{"compound": "rhombohedral Mg4NiAu2", "space_group": "R-3m, no. 166", "system": "(10-10) surface, 5.2 Å thick layer", "method": "LDA", "work function [eV]": 3.95}
{"compound": "TiPdZn2", "space_group": "F-43m", "system": "(110) surface, 10.8 Å film", "method": "r2SCAN", "work function [eV]": 4.36}
{"compound": "tetragonal MgYPt2", "space_group": "P4/mmm, no. 123", "system": "(110) surface, 9.8 Å thick layer", "method": "TM", "density of states within about 0.2 eV of the Fermi level [states/eV per atom]": 0.356}
{"compound": "Hf2W2C3Si", "space_group": "P63/mmc", "method": "PBEsol", "elastic constant C33 [GPa]": 394.9, "elastic constant C44 [GPa]": 180.5, "Poisson's ratio (Hill average)": 0.250}